Simulation summary

Compound  Symmetry  Case  Theory  Remark  Result  measured
monoclinic PbSe2O5  P21/c, #14  ε = -1.5% along [010], all other strain components zero  r2SCAN  -  hole mass (harmonic mean over directions) 1.510 m_e; energy relative to the unstrained cell 1.192 meV/atom; uniaxial stress, positive in tension -1.195 GPa  -
PbBr2  P42/mnm  -  PBEsol  -  lattice constant a 7.050 Å; lattice constant c 4.515 Å; density 5.431 g/cm³; mean distance to the nearest neighbour 2.999 Å; shortest distance from Br to its first shell of neighbours 2.999 Å; longest distance from Br to its first shell of neighbours 3.007 Å  PbBr2 (orthorhombic, Pnma): density = 6.69 g/cm³ (298 K)
InN  F-43m  -  HSE03  -  calculated smallest direct gap 0.335 eV  band gap = 0.61 eV (zincblende, direct)
tetragonal CaHg2As2  I4/mmm, #139  -  LDA  doubtful: it relaxed to a cell whose proportions differ from the given one's by over 8%  density of states within about 0.2 eV of the Fermi level 0.402 states/eV per atom  -